Calculated properties

| formula | space group | case | method | remark | result |
|---|---|---|---|---|---|
| TiCo3 | - | (111) film, about 8 Å thick | GGA-PBEsol | doubtful | spin polarisation near the Fermi level -52.35 % |
| L11 CuNi | - | (10$\bar{1}$0) facet, 5.7 Å slab | GGA-PBEsol | doubtful | spin polarisation near the Fermi level -41.97 % |
| trigonal VWS2Se2 | P3m1 | P at the S position (next to 3 V), with 25% phosphorus | LDA | doubtful: the smearing may have much effect on the result | spin polarisation near the Fermi level -1.57 %; net spin moment of the cell 0.293 μB; largest spin moment on one atom 0.258 μB |
| Fe3Co3NiPd2 | P31m | (10-10) surface, 11.5 Å film | GGA-PBEsol | - | spin polarisation near the Fermi level -68.76 % |
| RuFe | #227 | (001) facet, 7.3 Å slab | r2SCAN+rVV10 | not the ground state | spin polarisation near the Fermi level 1.80 %; largest spin moment on one atom 2.992 μB |
| CoPd | R-3m | (11-20) surface, 5.3 Å film | GGA-PBEsol | doubtful | spin polarisation near the Fermi level -76.84 % |
| RhCu | P-6m2 | - | GGA-PBEsol | doubtful | spin polarisation near the Fermi level -19.37 %; largest spin moment on one atom 0.322 μB |
| CuPt$_2$Co | #47 | (110) facet, 8.6 Å slab | GGA-PBEsol | doubtful | spin polarisation near the Fermi level -50.82 % |
| EuZn2PAs | P3m1 | (11-20) surface, 6.1 Å film | r²SCAN | - | spin polarisation near the Fermi level 97.66 %; largest spin moment on one atom 6.575 μB |
| CoIrTi$_2$ | #123 | neutral cobalt-on-titanium antisite defect, 32-atom supercell | GGA-PBE | doubtful: the run may have ended in a false, metastable or unconverged electronic or spin state | spin polarisation near the Fermi level -3.53 %; net spin moment of the cell 2.592 μB; largest spin moment on one atom 1.561 μB |
| MnCo2Ge | Fm-3m | - | GGA-PBE | doubtful: the average over energy may be far from the value at the Fermi level itself, and can even change the other way | spin polarisation near the Fermi level 69.28 % |
| Co$_2$FeMn | #44 | (010) facet, 8.0 Å slab | GGA-PBEsol | - | spin polarisation near the Fermi level -24.26 %; largest spin moment on one atom 3.212 μB |